First-principles data

* rhombohedral W3PN2 (R32): r2SCAN-L volume 12.0 Å3/atom
* tetragonal SnLa3O2 (I4/mmm), substitutional N on the O site (N_O), on 1 of 10 sublattice sites: HSE06 DOS near EF (about ±0.4 eV) 0.257 states/eV per atom
* GeBi4Te7 (P-3m1), Ru substituting for Ge, 1 in 4: HSE06 calculated widest DOS gap near the Fermi level EF 0.907 eV, calculated ε(lowest unoccupied) − ε(highest occupied) 0.907 eV; vs observed: undoped GeBi4Te7 (P-3m1): band gap = 0.21 eV (electrical resistivity)
* tetragonal VTi4Ge3(100) (I4/mcm), 9.9 Å slab: r2SCAN net spin moment 0.26 μB/atom
* trigonal Mo2V3ZrN6 (P3m1), neutral vanadium monovacancy (v_V) (site 2 of 3), 48-atom simulation cell, with respect to the elemental phases: HSE06 (remark: doubtful: it includes the strain energy of another functional's geometry) E_form 3.27 eV
* tetragonal SnZr2Mg (I4/mmm): PBEsol wavenumber of the lowest-lying optical phonon at the Brillouin zone centre (negative if imaginary) 111.4 cm-1
* LaScZn2 (P4/mmm), (110) surface, 9.7 Å film: HSE12s WF 3.36 eV
* monoclinic In3AsSb2 (C2/m): optB88-vdW DOS near EF (about ±0.4 eV) 0.391 states/eV per atom